Computed values

1. bixbyite In2O3 (Ia-3), Ga on In's site next to Mo on In's site, charge +2, spin 1/2, on the In site with 6 O at a mean 2.19 Å and the In site with 6 O at a mean 2.19 Å, about C1 symmetry, nucleus: In with 6 O at 2.15 to 2.35 Å, 3.36 Å from the atom with the most spin: PBEsol on HSE06 geometries (remark: the isotropic part lacks core polarization) A$_{iso}$(¹¹⁵In) 108 MHz, anisotropic ¹¹⁵In hyperfine interaction constant b (A∥ = a + 2b) 0.66 MHz